crystal, symmetry, theory, B_0 [GPa]
Ta3Nb3Fe7, R3m, SevenNet-l3i5 (machine-learned potential), 197